Simulation summary

* ZrO2 (space group Pca21), interstitial Si, with the pure elements as reservoirs: HSE06 (remark: a lower state may be missing; not checked against measurements) defect formation energy E^f for a mid-gap Fermi level 0.12 eV, equilibrium charge state for a mid-gap Fermi level 4 e, defect formation energy of the +4 charge state for EF at the valence band edge -10.93 eV, defect formation energy of the +2 charge state for EF at the valence band edge -2.79 eV, defect formation energy of the +1 charge state for EF at the valence band edge 1.50 eV, defect formation energy of the 0 charge state for EF at the valence band edge 5.85 eV
* As2Se3 (space group C2/m), Na on the As site (Na_As), 4i Wyckoff site, 3 Se neighbours, mean distance 2.47 Å, chemical potentials set to the elemental phases: HSE06 (remark: not checked against measurements) defect formation energy E^f for a mid-gap Fermi level -1.53 eV, equilibrium charge state for a mid-gap Fermi level -2 e, defect formation energy of the 0 charge state for EF at the valence band edge -1.27 eV, defect formation energy of the -2 charge state for EF at the valence band edge -0.51 eV
* zincblende GeSi (space group F-43m), Pb on the Si site (Pb_Si), μi = μi(pure element) for every species: HSE06 (remark: not checked against measurements) defect formation energy E^f for a mid-gap Fermi level 1.10 eV, equilibrium charge state for a mid-gap Fermi level 0.00 e, defect formation energy of the 0 charge state for EF at the valence band edge 1.10 eV
* bixbyite In2O3, vanadium on the In site, 24d site, coordinated by 6 O at 2.19 Å on average, elemental reservoirs: r2SCAN with HSE06 band edges (remark: not checked against measurements) defect formation energy E^f for a mid-gap Fermi level -3.70 eV, equilibrium charge state for a mid-gap Fermi level 2 e
* 2H-WS2 (space group P63/mmc), Cl on S's site, with the pure elements as reservoirs: rev-vdW-DF2 with HSE06 band edges (remark: not checked against measurements) defect formation energy E^f for a mid-gap Fermi level 1.19 eV, equilibrium charge state for a mid-gap Fermi level 1 e
* tetragonal PbTiO3 (space group P4mm), interstitial Cl, with the pure elements as reservoirs: r2SCAN with HSE06 band edges (remark: a lower state may be missing; the guest may have taken a host atom's site; not checked against measurements) defect formation energy E^f for a mid-gap Fermi level 2.29 eV, equilibrium charge state for a mid-gap Fermi level -1 e
* C40 MoSi2, Cr at an interstitial site (Cr_i), μi = μi(pure element) for every species: r2SCAN with HSE06 band edges (remark: an unsure finite-size correction; a lower state may be missing; not checked against measurements) defect formation energy E^f for a mid-gap Fermi level 6.37 eV, equilibrium charge state for a mid-gap Fermi level 0.00 e
* monoclinic HfO2 (space group P21/c), S on the O site (S_O), 4e Wyckoff site, 3 Hf + 1 O neighbours, mean distance 2.19 Å, most favourable growth conditions, Δμ_S = 0 eV and Δμ_O = -2.99 eV relative to the elemental phases: r2SCAN with HSE06 band edges (remark: not checked against measurements) defect formation energy E^f for a mid-gap Fermi level 2.22 eV
* MgAl2O4 spinel (space group Fd-3m), As on O's site, with the pure elements as reservoirs: HSE06 (remark: not checked against measurements) defect formation energy E^f for a mid-gap Fermi level 10.22 eV, equilibrium charge state for a mid-gap Fermi level 1 e, defect formation energy of the +3 charge state for EF at the valence band edge 1.44 eV, defect formation energy of the +2 charge state for EF at the valence band edge 4.00 eV, defect formation energy of the +1 charge state for EF at the valence band edge 6.63 eV, defect formation energy of the 0 charge state for EF at the valence band edge 10.23 eV
* B-Ta2O5, Na on the Ta site (Na_Ta), optimal growth conditions for doping, Na at -3.26 eV and Ta at -8.07 eV on a chemical-potential scale where the pure elements are 0: r2SCAN with HSE06 band edges (remark: not checked against measurements) defect formation energy E^f for a mid-gap Fermi level 4.13 eV
* rutile TiO2 (space group P42/mnm), K on Ti's site, with the pure elements as reservoirs: r2SCAN with HSE06 band edges (remark: not converged with the cell's size; not checked against measurements) defect formation energy E^f for a mid-gap Fermi level 9.14 eV, equilibrium charge state for a mid-gap Fermi level -3 e
* LiNbO3-type LiTaO3, La on the Li site (La_Li), μi = μi(pure element) for every species: rev-vdW-DF2 with HSE06 band edges (remark: not checked against measurements) defect formation energy E^f for a mid-gap Fermi level -3.11 eV, equilibrium charge state for a mid-gap Fermi level 2 e
* corundum (Al2O3), P at an interstitial site (P_i), μi = μi(pure element) for every species: r2SCAN with HSE06 band edges (remark: a lower state may be missing; not converged with the cell's size; an unsure finite-size correction; not checked against measurements) defect formation energy E^f for a mid-gap Fermi level 7.53 eV, equilibrium charge state for a mid-gap Fermi level 3 e
* CuAu-I GaAlAs2, Fe on the Ga site (Fe_Ga), ordered alloy, chemical potentials referenced to the elemental phases: rev-vdW-DF2 with HSE06 band edges (remark: not checked against measurements) defect formation energy E^f for a mid-gap Fermi level 1.81 eV, equilibrium charge state for a mid-gap Fermi level -1 e
* 2H-WSe2, Sb on the W site (Sb_W), μi = μi(pure element) for every species: r2SCAN+rVV10 with HSE06 band edges (remark: not checked against measurements) defect formation energy E^f for a mid-gap Fermi level 4.43 eV, equilibrium charge state for a mid-gap Fermi level -1 e
* α-Ga2O3 (space group R-3c), P on the Ga site (P_Ga), μi = μi(pure element) for every species: rev-vdW-DF2 with HSE06 band edges (remark: not checked against measurements) defect formation energy E^f for a mid-gap Fermi level -0.39 eV, equilibrium charge state for a mid-gap Fermi level 2 e